Compound	Case	Theory	Remark	Result
isolated neutral Cu–Cu atom pair	spin-polarized (unrestricted), lowest state found	scalar-relativistic r2SCAN	-	net number of unpaired spins at a separation of 0.25 Å 2; net number of unpaired spins at a separation of 0.3 Å 2; net number of unpaired spins at a separation of 0.35 Å 0.00; net number of unpaired spins at a separation of 0.4 Å 0.00; net number of unpaired spins at a separation of 0.45 Å 0.00; net number of unpaired spins at a separation of 0.5 Å 0.00
isolated neutral Co–Os diatomic system	spin-polarized (unrestricted), lowest state found	scalar-relativistic LDA	unlike r2SCAN's	net number of unpaired spins at a separation of 1 Å 1; net number of unpaired spins at a separation of 1.5 Å 1
an isolated pair of neutral Ni and Cs atoms	lowest electronic state found, spin-unrestricted	scalar-relativistic r2SCAN	-	net number of unpaired spins at a separation of 2.2 Å 1
isolated neutral Co–Zn diatomic system	spin-polarized (unrestricted), lowest state found	scalar-relativistic CCSD(T)	unlike r2SCAN's	net number of unpaired spins at a separation of 1.4 Å 1
isolated neutral Rb–Bi diatomic system	spin-polarized (unrestricted), lowest state found	scalar-relativistic ωB97M-V	unlike r2SCAN's	net number of unpaired spins at a separation of 2.4 Å 0.00
isolated neutral Mn–Ge diatomic system	spin-polarized (unrestricted), lowest state found	scalar-relativistic CCSD(T)	less sure, as one determinant describes the pair poorly; unlike r2SCAN's	net number of unpaired spins at a separation of 1.4 Å 3
isolated neutral C–Ti diatomic system	spin-polarized (unrestricted), lowest state found	scalar-relativistic ωB97M-V	unlike r2SCAN's	net number of unpaired spins at a separation of 0.4 Å 2; net number of unpaired spins at a separation of 0.45 Å 2; net number of unpaired spins at a separation of 0.5 Å 2
isolated neutral K–K atom pair	spin-polarized (unrestricted), lowest state found	scalar-relativistic r2SCAN	-	net number of unpaired spins at a separation of 2.6 Å 0.00; net number of unpaired spins at a separation of 2.8 Å 0.00; net number of unpaired spins at a separation of 3 Å 0.00; net number of unpaired spins at a separation of 3.25 Å 0.00